DFT results

## K3NaFeWO8 [P3m1]
r2SCAN+U results
weight fraction released as O2 in the first step: 2.4 %

## II-Ni4Nb2O9
r2SCAN+U results
weight fraction released as O2 in the first step: 8.5 %

## Ba2NiIrO6 [I4/mmm]
r2SCAN+U results
weight fraction released as O2 in the first step: 3.6 %

## Sr9Fe5WO21 [Cm]
r2SCAN+U results
weight fraction released as O2 in the first step: 1.5 %

## SrLaCuTiO6 [P2/c]
r²SCAN results
weight fraction released as O2 in the first step: 1.2 %

## YCu3Al4O12 [Im-3]
r²SCAN results
weight fraction released as O2 in the first step: 2.8 %

## Pb2Ru2O7 [Fd-3m]
r²SCAN results
weight fraction released as O2 in the first step: 1.1 %

## K3IrO5 [P1]
r²SCAN results
weight fraction released as O2 in the first step: 4.1 %